First-principles data

Compound	System	Method	Remark	Reactive adsorption energy from the gas (negative if exothermic) [eV]
WOCl4 adsorbed on bare Si(100), with buckled dimers (p(2×2))	coverage 0.85 per nm², reacted: split into WOCl2 (on Si) and 2 × Cl (on Si), 2 W-Cl bonds opened	HSE06-D3//r2SCAN+rVV10	the same calculation in r2SCAN+rVV10 missed its lab check; other products may be lower	-4.80
SiMeCl3 adsorbed on Ir(111), with a quarter layer of O in fcc hollows (2×2)	coverage 0.98 per nm², reacted: split into SiCH3Cl2 (on Ir and O) and Cl (on Ir), 1 Si-Cl bond opened	r2SCAN+rVV10	not checked against measurements; other products may be lower	-2.11
Si2Cl6 over Mo(110) half covered by a (2×1) O adlayer in threefold hollows	coverage 0.89 per nm², reacted: split into Si2Cl4 (on O) and 2 × Cl (on Mo), 2 Si-Cl bonds opened	rev-vdW-DF2	not checked against measurements; other products may be lower	-2.90
adsorbed AlCl3 on a bare monoclinic HfO2 (001) surface	coverage 0.95 per nm², reacted: split into AlCl2 (on Hf and O) and Cl (on Hf), 1 Al-Cl bond opened	RPBE-D3//r2SCAN+rVV10	not checked against measurements; counts from the monomer, though the vapour can be largely dimers; the surface is metastable, as it has a lower form; other products may be lower	-3.94
hexafluoroacetylacetone (enol) adsorbed on bare β-Ga2O3(010)	coverage 0.73 per nm², reacted: split into C5HO2F6 (on Ga and O) and H (on O), 1 O-H bond opened	HSE06-D3//r2SCAN+rVV10	not checked against measurements; the surface is metastable, as it has a lower form; other products may be lower	-3.16
Pt(MeCp)Me3 adsorbed on bare RuAl(110)	coverage 1.00 per nm², reacted: split into PtC8H12 (on Al and Ru), CH3 (on Al and Ru) and H (on Ru), 4 Pt-C and 1 C-H bonds opened	rev-vdW-DF2	the same calculation in r2SCAN+rVV10 missed its lab check; other products may be lower	-2.96
HCl on C-type (bixbyite) Y2O3(111) after fluorination to 9.3 F per square nanometre	coverage 0.52 per nm², reacted: split into Cl (on Y) and H (on O), 1 Cl-H bond opened	rev-vdW-DF2//r2SCAN+rVV10	not checked against measurements; one of several forms of this termination; other products may be lower	-1.42
atomic O adsorbed on α-cristobalite SiO2(101) with 4.9 Cl per nm²	coverage 0.61 per nm², reacted: OCl (with Cl from the surface, on Si)	ωB97M-V//r2SCAN+rVV10	not checked against measurements; other products may be lower	-2.66